Calculated properties

| compound | symmetry | case | method | remark | defect formation energy [eV] |
|---|---|---|---|---|---|
| PbHgZn2Te4 | Pmm2 | neutral Pb interstitial, 32-atom cell, from the pure elements | vdW-DF3-opt2 | doubtful: it includes the strain energy of another functional's geometry | 0.86 |
| Cd3ZnS2Te2 | No. 156 | neutral cadmium antisite on the tellurium site (next to 4 Cd), 32 atoms per supercell, pure elements as reference | r²SCAN | - | 2.91 |
| Nb5W2Mo5 | No. 12 | neutral vacancy on the molybdenum sublattice (next to 2 Mo and 6 Nb), 36 atoms per supercell, pure elements as reference | r²SCAN | - | 3.58 |
| RbLiBr2 | Immm | neutral Li interstitial, 40-atom cell, from the pure elements | PBEsol | doubtful | 1.01 |
| RuSeTe | No. 198 | neutral selenium antisite on the ruthenium site, 24 atoms per supercell, pure elements as reference | MACE-MPA-0 (machine-learned potential) | - | 2.77 |
| W2Pt3Pd | No. 25 | neutral oxygen interstitial, 36 atoms per supercell, pure elements as reference | HSE06 | doubtful: it includes the strain energy of another functional's geometry | 1.28 |
| IrAsTe | No. 31 | neutral iridium antisite on the tellurium site, 24 atoms per supercell, pure elements as reference | PBEsol | - | 3.12 |
| Ti4C3O | No. 166 | neutral vacancy on the titanium sublattice (next to 3 C and 3 O), 32 atoms per supercell, pure elements as reference | r²SCAN | - | 3.51 |
| Ca2TaPt3Ge4 | P-4m2 | neutral Pt vacancy (8-fold site), 30-atom cell, from the pure elements | r²SCAN | - | 2.87 |
| W2TiMoTe8 | Pmm2 | neutral W vacancy (site 1 of 2), 24-atom cell, from the pure elements | r²SCAN | doubtful: it includes the strain energy of another functional's geometry | 2.59 |
| Ta3MoVSe10 | No. 160 | neutral molybdenum antisite on the selenium site (site 9 of 10), 45 atoms per supercell, pure elements as reference | LDA | doubtful: it includes the strain energy of another functional's geometry | 4.06 |
| ordered In0.375Al0.625P | No. 160 | neutral vacancy on the phosphorus sublattice (site 6 of 8), 48 atoms per supercell, pure elements as reference | PET-OMat-S (machine-learned potential) | - | 3.91 |
| MgPt6Al | No. 123 | neutral vacancy on the platinum sublattice (next to 4 Mg and 8 Pt), 32 atoms per supercell, pure elements as reference | r²SCAN | - | 1.98 |
| germanium phosphide | - | neutral vacancy on the phosphorus sublattice in a sheet, phosphorus-rich, 48 atoms/cell | HSE06 | doubtful: it includes the strain energy of another functional's geometry | 2.61 |
| Ag5Al7 | Pm | neutral Ag vacancy (site 3 of 4), 24-atom cell, Al-rich | optB88-vdW | doubtful: it includes the strain energy of another functional's geometry | 0.29 |
| La2PdNi3Ga4 | No. 115 | neutral nickel antisite on the lanthanum site, 30 atoms per supercell, pure elements as reference | MACE-MPA-0 (machine-learned potential) | - | 3.61 |
| La3ZnO | No. 74 | neutral lanthanum antisite on the zinc site, 30 atoms per supercell, pure elements as reference | r²SCAN | - | 1.07 |
| Zn7SSe6 | Imm2 | neutral Se vacancy (site 3 of 3), 28-atom cell, from the pure elements | SOGGA | - | 3.42 |
| Hg5ZnTe6 | No. 156 | neutral vacancy on the mercury sublattice (site 5 of 5), 48 atoms per supercell, pure elements as reference | MACE-MPA-0 (machine-learned potential) | - | 0.67 |
| chalcopyrite CuTlS2 | - | neutral vacancy on the sulfur sublattice, 32 atoms per supercell, pure elements as reference | optB86b-vdW | doubtful: it includes the strain energy of another functional's geometry | 0.92 |
| La2Zr2O5Te2 | No. 139 | neutral vacancy on the oxygen sublattice (4-fold site), 33 atoms per supercell, pure elements as reference | r2SCAN+D3(BJ)-ATM | - | 6.71 |
| Ni3Al8 | No. 12 | neutral vacancy on the nickel sublattice (next to 11 Al and 1 Ni), aluminum-rich, 33 atoms/cell | LDA | doubtful: it includes the strain energy of another functional's geometry | 0.63 |
| Ba2Rh5Ge4 | No. 69 | neutral vacancy on the rhodium sublattice (site 1 of 3), 33 atoms per supercell, pure elements as reference | PBEsol | - | 1.80 |
| PdAu3 | No. 25 | neutral oxygen interstitial, gold-rich, 32 atoms/cell | r²SCAN | - | 1.48 |
| Mg4Zn3O7 | R3 | neutral Zn vacancy, 28-atom cell, from the pure elements | optB88-vdW | doubtful: it includes the strain energy of another functional's geometry | 5.10 |
| Ca4Au5Si3 | Cm | neutral Au vacancy (site 3 of 5), 36-atom cell, from the pure elements | r2SCAN+SOC | doubtful: it includes the strain energy of another functional's geometry | 1.63 |
| ScFeAl5 | No. 123 | neutral scandium antisite on the aluminum site (12-fold site), 28 atoms per supercell, pure elements as reference | PET-OMat-S (machine-learned potential) | doubtful: the cell isn't fully relaxed | 1.30 |
| Ir3Co | Pmmm | neutral Co-on-Ir antisite (next to 2 Co and 10 Ir), 32-atom cell, Ir-rich | PBEsol | - | 0.11 |
| Sc2Pt4ZnSi3 | P-4m2 | neutral Pt interstitial, 30-atom cell, from the pure elements | MACE-MPA-0 (machine-learned potential) | - | -0.11 |
| Ti4Co3 | No. 148 | neutral vacancy on the titanium sublattice (next to 7 Co and 7 Ti), titanium-rich, 28 atoms/cell | PBEsol | - | 0.22 |
| Au4GeP10 | No. 160 | neutral phosphorus antisite on the gold site (4-fold site), 30 atoms per supercell, pure elements as reference | SevenNet-l3i5 (machine-learned potential) | - | 1.68 |
| Zr2Ni4GaSb | No. 164 | neutral vacancy on the antimony sublattice, 32 atoms per supercell, pure elements as reference | HSE06 | doubtful: it includes the strain energy of another functional's geometry | 3.60 |